DFT results

[r2SCAN+D3(BJ)] α-Bi2SeO5, +4.5% (001) biaxial strain: longest distance from Se to its first shell of neighbours = 1.727 Å, strain normal to the (001) plane = -2.105 %
[DFT (r2SCAN)] Mg4ZnS2Se3 [Imm2, orthorhombic], -1.5% (001) biaxial strain: longest distance from Se to its first shell of neighbours = 2.570 Å, strain normal to the (001) plane = 1.968 %
[DFT (r2SCAN)] CdHg5S2Se4 [P1, triclinic], -1% (001) biaxial strain: longest distance from Se to its first shell of neighbours = 2.675 Å, strain normal to the (001) plane = 1.077 %
[DFT (r2SCAN)] K2SnSe3 [P-1], -1.5% biaxial strain in the (001) plane: longest distance from Se to its first shell of neighbours = 2.622 Å, strain normal to the (001) plane = 1.355 %